Calculated properties

Within hybrid DFT (HSE06), a Bi–Ga defect pair (Bi_Ge–Ga_Ge) in Ge (lowest formation energy configuration for each q) is found to have a diagonal component of the isotropic elastic dipole tensor, P_11 = P_22 = P_33 (charge state 0, positive for lattice expansion) of 7.4 eV. Cd incorporated on the In sublattice (Cd_In) in InP (lowest formation energy configuration for each q) was studied in DD-r2SCAN, where its isotropic elastic dipole in charge state -1 with the Fermi level at the VBM (positive for lattice expansion) equals -0.2 eV. Sn incorporated on the B sublattice (Sn_B) in cubic BAs (lowest formation energy configuration for each q) was studied in DFT (r2SCAN) (remark: not checked against measurements), where its diagonal component of the isotropic elastic dipole tensor, P_11 = P_22 = P_33 (charge state 0, positive for lattice expansion) equals 21.2 eV. Cr incorporated on the Al sublattice (Cr_Al) in AlAs (lowest formation energy configuration for each q) was studied in DFT (r2SCAN) (remark: not checked against measurements), where its isotropic elastic dipole in charge state +1 with the Fermi level at the VBM (positive for lattice expansion) equals -0.4 eV. Within DFT (PBEsol), substitutional Y (Y_Co) in Co [Fm-3m, #225] (remark: the same calculation in RPBE missed its lab check) is found to have a triply degenerate eigenvalue of the elastic dipole tensor (> 0 for dilatation of the crystal) of 18.8 eV. Substitutional Zn (Zn_Fe) in bcc Fe [Im-3m, #229] was studied in RPBE (remark: this method missed its lab check), where its triply degenerate eigenvalue of the elastic dipole tensor (> 0 for dilatation of the crystal) equals 4.6 eV. Within DFT (PBEsol), Pt incorporated on the Ta sublattice (Pt_Ta) in rock-salt TaC (remark: not checked against measurements) is found to have a triply degenerate eigenvalue of the elastic dipole tensor (> 0 for dilatation of the crystal) of 1.8 eV. In incorporated on the Cd sublattice (In_Cd) in CdTe (lowest formation energy configuration for each q) was studied in DD-r2SCAN (remark: not checked against measurements), where its isotropic elastic dipole in charge state +1 with the Fermi level at the VBM (positive for lattice expansion) equals 1.7 eV.